First-principles data

formula  system  theory  remark  standard Gibbs energy change (ΔG°, 25 °C) [kJ/mol]
aqueous conversion of [In(C6H4NO2)(H2O)4]²⁺ (octahedral, singlet, ligand bound by 1 carboxyl O and 1 ring N) to [In(C6H5NO2)(OH)(H2O)4]²⁺ (octahedral, singlet, ligand bound by 1 carboxyl O, protonated at ring N)  balanced by liquid water; ligand, in any protonation state: picolinate  ωB97M-V/SMD//B3LYP-D4 with no outer waters  not checked against measurements  28.4